{"formula": "Mg2BaCs2S4", "sg": "C2/m", "xc": "PET-OMAD-S (machine-learned potential)", "bulk modulus B [GPa]": 21}
{"formula": "LiAu3Y4", "sg": "P4/mmm", "xc": "DFT (r2SCAN)", "crystal density [g cm⁻³]": 8.330, "average nearest-neighbour interatomic distance [angstrom]": 3.081, "cell length a [angstrom]": 3.629, "lattice parameter c [angstrom]": 14.43, "avg. NN distance at the Li site (8 neighbors) [angstrom]": 3.241}
{"formula": "Zn2CdHgS3Se", "sg": "Pm", "xc": "DFT (r2SCAN)", "calculated smallest valence-to-conduction band gap at the same k-point [eV]": 0.982}
{"formula": "Au7Ni", "sg": "Fm-3m", "xc": "EAM (force field)", "longitudinal sound velocity vl (polycrystalline) [km/s]": 3.419, "polycrystalline transverse sound velocity [km/s]": 1.351, "ΘD (elastic) [K]": 179.7}